rhombohedral CdPtH6 (R-3) was studied in PBE, where its electron effective mass equals 0.32 electron masses.
monoclinic Ga4Al3As7 (Cm) (+1.2% biaxial strain in the (100) plane) was studied in LDA, where its electron effective mass equals 0.06 electron masses.
Within AM05, cubic Cs2YAgF6 (Fm-3m) (+3% biaxial strain in the (110) plane) is found to have an electron effective mass of 0.58 electron masses.
Within PBE, rhombohedral LaSc2AlO6 (R32) is found to have an electron effective mass of 0.60 electron masses.
Measurements on TlBr (Pm-3m) find an electron mass of 0.5 m_e (cubic, polaron). Within MS2, CsCl-type TlBr is found to have an electron effective mass of 0.20 electron masses.
Within LDA, monoclinic In3SbS2Se4 (Cm) (remark: doubtful) is found to have an electron effective mass of 0.11 electron masses.
Within PBE, CsBrF (I4/mmm) (+1.5% biaxial strain in the (001) plane, other dimensions held) is found to have an electron effective mass of 1.55 electron masses.
Within revPBE, Cs2TeCl3I3 (R3m) is found to have an electron effective mass of 0.50 electron masses.
Within PBEsol, monoclinic ordered Ge0.25Si0.75O2 (P2/m) (+2% biaxial strain in the (001) plane) is found to have an electron effective mass of 0.42 electron masses.
Cs6OI4 (R-3c) was studied in LAK, where its electron effective mass equals 0.37 electron masses.
Within r²SCAN+D3(BJ), monoclinic TiBr4 (C2/c) (+2.4% biaxial strain in the (001) plane, other dimensions held) is found to have an electron effective mass of 4.62 electron masses.
Within PBEsol, tetragonal ordered Ge0.2Si0.8C (I-4) (remark: doubtful) is found to have an electron effective mass of 0.29 electron masses.
Within GLLB-SC, HfGe2TiO8 (C2/m) (+2% biaxial strain in the (010) plane) is found to have an electron effective mass of 0.56 electron masses.
cubic Ba2ZrSnO6 (Fm-3m) (+1.5% uniaxial strain along [111]) was studied in optB88-vdW, where its electron effective mass equals 0.45 electron masses.
Within PBE+SOC, 2H-AlCuO2 (at 3 GPa) is found to have an electron effective mass of 0.66 electron masses.
Within PBEsol, Ga3Al2N5 (R3m) (+0.75% biaxial strain in the (0001) plane) is found to have an electron effective mass of 0.21 electron masses.
K3SbS4 (R3c) was studied in PBE, where its electron effective mass equals 0.56 electron masses.
Within r²SCAN, Sc2In3AlN6 (Fmmm) (+2.25% shear strain between [010] and [001]) is found to have an electron effective mass of 0.16 electron masses.
orthorhombic ordered Na0.5Li0.5C (Imm2) (+3% biaxial strain in the (010) plane) was studied in PW91, where its electron effective mass equals 0.79 electron masses.
Rb2Sr2Cl3I3 (Pmmm) was studied in LAK, where its electron effective mass equals 0.41 electron masses.
orthorhombic HgGa2S4 (Aem2) was studied in GLLB-SC, where its electron effective mass equals 0.22 electron masses.
Within PBE, LuBiAl2O6 (R3) (+1.2% biaxial strain in the (0001) plane) is found to have an electron effective mass of 0.46 electron masses.
Experimentally, CdS (wurtzite, P63mc) has an electron mass of 0.21 m_e (300 K). Within LDA, hexagonal CdS (P6_3mc) is found to have an electron effective mass of 0.10 electron masses.
Within optB88-vdW, hexagonal MoSSe (P-6m2) (-1.5% uniaxial strain along [11-20]) (remark: doubtful) is found to have an electron effective mass of 0.55 electron masses.
A nanosheet of PtSe2 was studied in GFN1-xTB (tight binding), where its electron effective mass equals 0.44 electron masses.
trigonal Mg5ZnO6 (P31m) (+2% biaxial strain in the (10-10) plane) was studied in r²SCAN, where its electron effective mass equals 0.35 electron masses.
Within RPBE, La2Zr2O7 pyrochlore is found to have an electron effective mass of 1.18 electron masses.
Within PBE+U, ZrHf3O8 (Immm) is found to have an electron effective mass of 0.86 electron masses.
Within PBEsol, monoclinic ordered SrHf0.5Zr0.5O3 (P2_1/c) (+2.4% biaxial strain in the (001) plane) is found to have an electron effective mass of 0.62 electron masses.
cubic SrI2 (Fm-3m) was studied in GLLB-SC, where its electron effective mass equals 0.52 electron masses.
Within PBE, anti-K2NiF4-type Ca4P2O (+0.75% biaxial strain in the (110) plane) is found to have an electron effective mass of 0.28 electron masses.
monoclinic ordered Hf0.5Zr0.5SiO4 (P2) was studied in PBE, where its electron effective mass equals 1.63 electron masses.